Calculated properties

crystal  symmetry  functional  energy difference ΔE with respect to the Cm arrangement having 39% dissimilar-atom pairs [meV atom⁻¹]
Cd3SeTe2  Cm, monoclinic  DFT-PBEsol  -1.177
InGaSb2  Cm, monoclinic  DFT (LDA)  8.024